Calculated properties

LiSc3 [Pm-3m] by DFT-PBEsol (remark: doubtful: the cell and its end members may not have kept one structure) → ΔH_mix from the Fm-3m end members Sc and Li 198.4 meV atom⁻¹